Calculated properties

With DFT (r2SCAN), we obtain for I migration by the interstitial mechanism in IrSi (Pnma) (at rest I takes a site of Si and pushes that atom out, at the highest saddle for diffusion within the (100) plane, I next to 2 Ir and 5 Si, host Ir/Si displaced off the lattice sites) a partial charge on iodine from Bader analysis of 0.05 e and a V_Bader(I) of 20.1 Å^3.

Calculations on an I atom (bonded to Hf, and to Si of the surface) of intact adsorbed HfI4 on clean NiSi(010) surface (indexed in Pnma with b as the shortest axis) (surface coverage 0.89 nm⁻²) with r²SCAN on r²SCAN+rVV10 geometries (remark: the thin slab distorts; the surface is metastable, as it has a lower form; partly dissociated, with a bond stretched by over 18%; at best metastable, as a reacted form is lower) yield a Bader effective charge of iodine in the ground state of -0.46 e, a q_Bader(I) with the core hole (hole charge included) of -0.01 e and a number of electrons gained by the adsorbate on core-hole formation from Bader analysis, which overestimates the charge transfer of 0.69.